DFT results

We ran HSE06 on r²SCAN geometries on a Zn atom (bonded to 4 O; 2.47 Å from the defect) at an O vacancy holding two H (charge +2; as one H on metal and a hydroxyl; the missing O was bonded to 1 In, 1 Ga and 2 Zn; nearest metals Ga at 1.8 Å, In at 2.1 Å, Zn at 2.4 Å, Zn at 2.5 Å and In at 3.5 Å) in amorphous InGaZnO4 cooled from the melt at 270 K/ps (remark: such values missed their lab check; a learned potential made the glass) and found that its quadrupole coupling C_Q of ⁶⁷Zn is -21.3 MHz.